Computed values

## hexagonal gallium(III) nitride, complex of an As substitutional on N and a Sc substitutional on Ga, charge +2, spin 1, about Cs symmetry, nucleus: Ga with 4 N at 1.95 to 1.96 Å, 3.51 Å from the atom with the most spin
r2SCAN on HSE06 geometries results
quadrupole coupling eQVzz/h of ⁶⁹Ga: -2.12 MHz
net spin on the atom (in its Voronoi cell): 0.000 electrons